First-principles data

- diamond cubic Si [Fd-3m], N on Si's site next to Zn on Si's site, charge 0, spin 1/2, about Cs symmetry, nucleus: Si with 4 Si at 2.36 to 2.38 Å, 2.36 Å from the atom with the most spin, mean of 2 alike: DD-PBE0 on HSE06 geometries net spin on the atom (in its Voronoi cell) 0.042 electrons